Simulation summary

According to DFT-r2SCAN, a N dopant on an O site (3-fold site) in PdTeO₃ in P2₁/m (substituted fraction x = 1/18) has a net spin moment of the cell of 1 μB and a largest spin moment on one atom of 0.445 μB.
At the DFT-r2SCAN level, an In dopant on a Ge site (next to 1 Ge and 3 Sn) in Sn₅Ge₅Si₂ in Pm (substituted fraction x = 1/10) shows a substitution energy of 0.48 eV.
According to PET-OMat-S (machine-learned potential), the (110) face of ZnBa in Pm3̄m (thickness t = 5.6 Å) has a surface energy of 0.32 J/m2.
According to HSE12, the (110) surface of Mg2Pd4Sn3 in C2/m (7.8 Å film) (remark: doubtful: it includes the strain energy of another functional's geometry) has a surface energy of 1.00 J/m2.
At the DFT-PBEsol level, Y5PtTe4 in I4/mmm shows a shear modulus (Hill average) of 34.68 GPa, a Young's modulus (Hill average) of 89.31 GPa, an elastic constant C11 of 108.0 GPa, an elastic constant C12 of 68.44 GPa, an elastic constant C13 of 39.32 GPa and an elastic constant C33 of 121.0 GPa.
At the DFT-PBEsol level, the (110) surface of AuAsTe in Pnma (8.5 Å film) shows a mean distance to the nearest neighbour of 2.521 Å, a distance between the film's outermost nuclei of 6.905 Å and a shortest distance between two atoms of 2.403 Å.
At the r2SCAN+SOC level, the (101̄0) face of HfPo in P6₃/mmc (thickness t = 9.6 Å) (remark: doubtful: the cells may differ in a second way, such as a distortion that only some of them made, so their differences needn't come from the stated change) shows a work function of 3.77 eV.
According to DFT-HSE06, Al substituting for Ge (next to 2 Ge, 5 Hf and 4 Mo) in Hf5Mo5Ge6 in P321 (1 in 12) (remark: doubtful: it includes the strain energy of another functional's geometry) has a substitution energy of 0.44 eV.
According to r2SCAN+rVV10, a Zn dopant on a Hg site in HgCu₂GeS₂Se₂ in Fmm2 (substituted fraction x = 1/4) has a calculated widest gap near the Fermi level of 0.256 eV and a calculated gap between filled and empty levels of 0.256 eV.
According to HSE03, the (11-20) surface of Zr4GeC2As in P-6m2 (5.0 Å film) (remark: doubtful: it includes the strain energy of another functional's geometry) has a surface energy of 2.07 J/m2.
At the rev-vdW-DF2 level, rhombohedral Bi in R3̄m (remark: doubtful) shows a density of states within about 0.4 eV of the Fermi level of 0.203 states/eV per atom.
According to AM05, the (112̄0) face of CuNaBrI in P3m1 (thickness t = 10.8 Å) has an electron affinity of 2.02 eV.
According to r2SCAN+rVV10, a neutral Te vacancy (site 5 of 8) in BiSn₂Sb₃Te₈ in Cm (42-atom host supercell, chemical potentials taken from the elemental phases) has a formation energy of 1.67 eV.
According to HISS, the (010) face of Ta₄CN in C2/m (thickness t = 6.2 Å) has a density of states within about 0.2 eV of the Fermi level of 0.545 states/eV per atom.
According to DFT-HSE06, the (100) face of Zn₂AgPd₈ in C2/m (thickness t = 13.1 Å) (remark: doubtful: it includes the strain energy of another functional's geometry) has a surface energy of 1.53 J/m2.
According to GAM, an As dopant on a C site (site 1 of 3) in B₄C in Cm (substituted fraction x = 1/12) (remark: doubtful: it includes the strain energy of another functional's geometry) has a substitution energy of 4.04 eV.